Computed values

The reaction [C4H9O3P]H* + MoO2Cl2 → [C4H9O3P]MoOCl2(OH)* at a full inhibitor layer of butylphosphonic acid (bound by BuPO3H2 → PC4H10O3* + ½ H2; 5.4 per nm²), less one molecule per cell, on bare W(110) (1.48 nm² cell, gas at 10 Pa) was studied in transition-state theory on rev-vdW-DF2//r²SCAN+rVV10 (remark: not checked against measurements; from a constrained structure, not a true saddle; its electronic state is in doubt; other bonds change too; the reference layer relaxed to a lower form; the top may be a constrained point on the way into the layer; with estimated vibrations), where its log10 of the reverse rate constant in s⁻¹ at 400 °C equals 2.7. Within transition-state theory on optB88-vdW//r²SCAN+rVV10, the reaction Ru(tmm)(CO)3 → Ru(tmm)(CO)2* + CO* (Ru(tmm)(CO)3 = tricarbonyl(trimethylenemethane)ruthenium) at a full inhibitor layer of methanethiol (bound by MeSH → CH3S* + ½ H2; 6.3 per nm²) on clean (0001) surface of ruthenium (1.57 nm² supercell, gas pressure 10 Pa) (remark: not checked against measurements; a spectator ligand has slipped on or left its metal; from a constrained structure, not a true saddle; the inhibitors move aside, over an unknown barrier; the top may be a constrained point on the way into the layer; with estimated vibrations) is found to have a log10 of the reverse rate constant in s⁻¹ at 250 °C of 2.1. Within transition-state theory on rev-vdW-DF2//r²SCAN+rVV10, the reaction Mo(PhEt)2 → C16H19Mo* + H* (by C-H scission, on the surface's metal atoms; Mo(PhEt)2 = bis(ethylbenzene)molybdenum) at a full inhibitor layer of pyridine (bound by pyridine → C5H4N* + ½ H2; 4.5 per nm²), less one molecule per cell, on bare TiN(100) surface (1.78 nm² supercell, gas pressure 10 Pa) (remark: not checked against measurements; an unconfirmed saddle; other bonds change too; with estimated vibrations) is found to have a log10 of the reverse rate constant in s⁻¹ at 250 °C of -0.6. Within transition-state theory on rev-vdW-DF2//r²SCAN+rVV10, the reaction O-H* + GaCl3 → O-GaCl2* + HCl on amorphous Al2O3 with 7.2 OH per nm² (1.11 nm² cell, gas at 10 Pa) (remark: this method missed its lab check on sticking probabilities; one patch of a glass that a learned potential made; other bonds change too; the saddle covers only part of the step; the slab has a lower form; with estimated vibrations) is found to have a log10 of the reverse rate constant in s⁻¹ at 250 °C of 9.9 and a base-10 logarithm of the reactive sticking coefficient, 250 °C of -0.6. The reaction O-H* + Hf(NMe2)4 → O-Hf(NMe2)3* + HNMe2 (Hf(NMe2)4 = tetrakis(dimethylamido)hafnium) at a full inhibitor layer of (dimethylamino)trimethylsilane (bound by SiMe3(NMe2) + H* → SiC3H9* + C2H7N; 2.5 per nm²) on amorphous HfO2 with 6.7 OH per nm² (1.19 nm² cell, gas at 10 Pa) was studied in transition-state theory on ωB97M-V//r²SCAN+rVV10 (remark: not checked against measurements; a surface atom is drawn up, over an unknown barrier; one patch of a glass that a learned potential made; the top may be a constrained point on the way into the layer; with estimated vibrations), where its log10 of the reverse rate constant in s⁻¹ at 250 °C equals 4.3.